the gas-phase dissociative electron attachment e⁻ + Zr(NMe2)2(OH) → Zr(NMe2)2⁻ + OH
functional: ωB97M-V//ωB97X-D3(BJ)
remark: not checked against measurements
thermochemical onset at 0 K: 5.24 eV

CF3CFC(O)CF(CF3)2 + F⁻ channel of DEA to gaseous C6F12O, parent molecule: perfluoro(2-methyl-3-pentanone)
functional: ωB97M-V//ωB97X-D3(BJ)
remark: not checked against measurements
thermochemical onset at 0 K: 1.19 eV

gas-phase dissociative electron attachment e⁻ + GeMe2Br2 → GeMeBr2 + CH3⁻
functional: CCSD(T)//ωB97X-D3(BJ)
remark: not checked against measurements
thermochemical onset at 0 K: 3.30 eV

electron-induced cleavage of a free BH(OH2) molecule into neutral BH, the H2O⁺ fragment ion and 2 outgoing electrons
functional: ωB97M-V//ωB97X-D3(BJ)
remark: not checked against measurements; a structure keeps a stray imaginary mode; the neutral has a lower form
thermochemical onset at 0 K: 12.82 eV

gas-phase dissociative electron attachment e⁻ + Si(SiMe3)F3 → SiF3 + SiMe3⁻
functional: B2GP-PLYP-D3(BJ)//ωB97X-D3(BJ)
remark: not checked against measurements
thermochemical onset at 0 K: 2.93 eV

gas-phase dissociative electron attachment e⁻ + RuEt → Ru + C2H5⁻
functional: B2GP-PLYP-D3(BJ)//ωB97X-D3(BJ)
remark: not checked against measurements; a species has a lower, rearranged form; an atom's spin-orbit lowering may be too small
thermochemical onset at 0 K: 2.43 eV

formation of the V(O)H⁺/H⁻ ion pair in electron collisions with free V(O)H2 molecules
functional: PBE0-D3(BJ)//ωB97X-D3(BJ)
remark: not checked against measurements
thermochemical onset at 0 K: 9.96 eV

dissociative electron capture by gaseous SbCl5 to give SbCl4⁻ and atomic chlorine
functional: B2GP-PLYP-D3(BJ)//ωB97X-D3(BJ)
remark: not checked against measurements
thermochemical onset at 0 K: -2.09 eV

gas-phase dissociative electron attachment e⁻ + YMeCl2 → YMeCl + Cl⁻
functional: ωB97M-V//ωB97X-D3(BJ)
remark: not checked against measurements
thermochemical onset at 0 K: 1.82 eV

gas-phase dissociative electron attachment e⁻ + IrCp(NH3) → IrCp⁻ + NH3
functional: r²SCAN-D4//ωB97X-D3(BJ)
remark: not checked against measurements
thermochemical onset at 0 K: 0.40 eV

gas-phase ion-pair formation e⁻ + AlBr3(NCMe) → AlBr2(NCMe)⁺ + Br⁻ + e⁻, NCMe: acetonitrile
functional: r²SCAN-D4//ωB97X-D3(BJ)
remark: not checked against measurements
thermochemical onset at 0 K: 6.87 eV

gas-phase dissociative electron attachment e⁻ + Si(OMe)3(OCH2CF3) → Si(OMe)3⁻ + OCH2CF3
functional: r²SCAN-D4//ωB97X-D3(BJ)
remark: not checked against measurements
thermochemical onset at 0 K: 3.85 eV

gas-phase dissociative ionization e⁻ + Zn(CH2tBu)Cl → Zn(CH2tBu) + Cl⁺ + 2 e⁻
functional: PBE0-D3(BJ)//ωB97X-D3(BJ)
remark: not checked against measurements
thermochemical onset at 0 K: 17.58 eV

gas-phase dissociative electron attachment e⁻ + SbCl2(NMe2) → SbCl(NMe2) + Cl⁻
functional: CCSD(T)//ωB97X-D3(BJ)
remark: not checked against measurements
thermochemical onset at 0 K: -0.02 eV

gas-phase dissociative attachment (e + NClBr → Cl + NBr⁻, anion made up of weakly associated fragments)
functional: CCSD(T)//ωB97X-D3(BJ)
remark: not checked against measurements
thermochemical onset at 0 K: 0.68 eV

the gas-phase dissociative electron attachment e⁻ + GeMe(OH)3 → GeMe(OH)2 + OH⁻
functional: PBE0-D3(BJ)//ωB97X-D3(BJ)
remark: not checked against measurements
thermochemical onset at 0 K: 2.82 eV

gas-phase dissociative electron attachment e⁻ + InCl2(dmp) → InCl2⁻ + dmp, dmp: 3-dimethylaminopropyl
functional: r²SCAN-D4//ωB97X-D3(BJ)
remark: not checked against measurements
thermochemical onset at 0 K: 0.04 eV

TaO2 + F⁻ channel of DEA to gaseous TaO2F
functional: B2GP-PLYP-D3(BJ)//ωB97X-D3(BJ)
remark: not checked against measurements
thermochemical onset at 0 K: 2.56 eV

the gas-phase dissociative ionization e⁻ + SiOFBr → SiOBr⁺ + F + 2 e⁻
functional: PBE0-D3(BJ)//ωB97X-D3(BJ)
remark: not checked against measurements
thermochemical onset at 0 K: 15.02 eV

gas-phase dissociative ionization e⁻ + HfCl4(SMe2) → HfCl4 + Me2S⁺ + 2 e⁻
functional: ωB97M-V//ωB97X-D3(BJ)
remark: not checked against measurements
thermochemical onset at 0 K: 9.35 eV

gas-phase dissociative ionization e⁻ + GaMe2(NEtMe) → GaMe2 + NEtMe⁺ (rearranged) + 2 e⁻
functional: B2GP-PLYP-D3(BJ)//ωB97X-D3(BJ)
remark: not checked against measurements
thermochemical onset at 0 K: 8.63 eV

gas-phase dissociative ionization e⁻ + WCpH → WCp + H⁺ + 2 e⁻
functional: ωB97M-V//ωB97X-D3(BJ)
remark: not checked against measurements; a ground state's spin is unsure; a structure keeps a stray imaginary mode
thermochemical onset at 0 K: 17.08 eV

gas-phase dissociative electron attachment e⁻ + NHiPr → (CH3)2CNH + H⁻, parent molecule: isopropylaminyl radical
functional: r²SCAN-D4//ωB97X-D3(BJ)
remark: not checked against measurements
thermochemical onset at 0 K: 0.44 eV

the gas-phase ion-pair formation e⁻ + Ru(allyl)I(CO) → Ru(allyl)I⁻ + CO⁺ + e⁻
functional: ωB97M-V//ωB97X-D3(BJ)
remark: not checked against measurements
thermochemical onset at 0 K: 14.08 eV

the gas-phase dissociative ionization e⁻ + InH2(NHMe) → InH(NHMe)⁺ + H + 2 e⁻
functional: CCSD(T)//ωB97X-D3(BJ)
remark: not checked against measurements
thermochemical onset at 0 K: 9.62 eV

WCl2 + F⁻ channel of DEA to gaseous WFCl2
functional: ωB97M-V//ωB97X-D3(BJ)
remark: not checked against measurements; a ground state's spin is unsure
thermochemical onset at 0 K: 2.42 eV

dissociative electron capture by gaseous IrO(OH) to give Ir(OH)⁻ and atomic oxygen
functional: ωB97M-V//ωB97X-D3(BJ)
remark: not checked against measurements; a ground state's spin is unsure
thermochemical onset at 0 K: 4.40 eV

gas-phase dissociative electron attachment e⁻ + GeF4(OMe2) → GeF3(OMe2) + F⁻
functional: PBE0-D3(BJ)//ωB97X-D3(BJ)
remark: not checked against measurements
thermochemical onset at 0 K: 1.81 eV

gas-phase dissociative electron attachment e⁻ + C2HF3 → CF2=CH + F⁻, parent molecule: trifluoroethylene
functional: PBE0-D3(BJ)//ωB97X-D3(BJ)
remark: not checked against measurements
thermochemical onset at 0 K: 1.85 eV

dissociative electron ionisation of isolated SiCl3(NiPr2) (products: SiCl3, rearranged NiPr2⁺, 2 e⁻)
functional: r²SCAN-D4//ωB97X-D3(BJ)
remark: not checked against measurements
thermochemical onset at 0 K: 8.96 eV

gas-phase dissociative ionization e⁻ + SiMeF → SiF + CH3⁺ + 2 e⁻
functional: r²SCAN-D4//ωB97X-D3(BJ)
remark: not checked against measurements
thermochemical onset at 0 K: 13.15 eV

the gas-phase dissociative electron attachment e⁻ + MoCl5(OMe2) → MoCl4(OMe2) + Cl⁻
functional: r²SCAN-D4//ωB97X-D3(BJ)
remark: not checked against measurements
thermochemical onset at 0 K: -1.51 eV